Within r2SCAN meta-GGA, one N atom replacing one O atom in amorphous Ga-Zn oxide (Ga:Zn atomic ratio 2:1) (at an O site originally bonded to Ga at 1.81 Å, Ga at 1.88 Å, Zn at 1.99 Å, Fermi level at the conduction band minimum, against ½N2 and ½O2) (remark: a learned potential made the glass; not checked against measurements, and a related check on crystals missed; a single hole may be bound too weakly; one site in one model) is found to have a formation energy at charge 0 of 4.37 eV. Within CCSD(T)//ωB97X-D3(BJ), gaseous MoCl3I (name: trichloroiodomolybdenum) (remark: not checked against measurements) is found to have an ionisation energy (vertical) of 8.44 eV, an adiabatic IP of 8.45 eV and an AEA of 2.87 eV. Within HSE06 (relaxed in HSE06), F_O in amorphous In-Ga-Zn-O (In:Ga:Zn = 1:3:2) (at an O site originally bonded to Ga at 1.89 Å, Zn at 1.99 Å, Zn at 1.99 Å, Zn at 2.00 Å, Fermi level at the conduction band minimum, against ½F2 and ½O2) (remark: a learned potential made the glass; not checked against measurements; one site in one model; the ion has left its site, so it's more like an interstitial near a neutral vacancy; includes a lasting rearrangement of the glass) is found to have a formation energy at charge -1 of 0.71 eV. Within HSE06 hybrid DFT, a vacancy of Ga next to interstitial H in wurtzite GaN (P63mc) (charge +1, spin 3/2, about Cs symmetry, nucleus: N with 3 Ga at 1.94 to 1.95 Å, with the most spin, mean of 3 alike) (remark: a state with opposed spins is lower; the ground state is unsure) is found to have a ¹⁴N Fermi contact hyperfine constant of 10.7 MHz, a dipolar hyperfine coupling T of ¹⁴N (A∥ = A$_{iso}$ + 2T) of 12.9 MHz, an e²Qq/h (¹⁴N) of 4.55 MHz, an asymmetry parameter of the electric-field-gradient (EFG) tensor of 0.02, a site spin magnetisation (Voronoi-cell integration) of 0.858 electrons and a s-orbital spin population in the atom's PAW sphere of 0.022 electrons.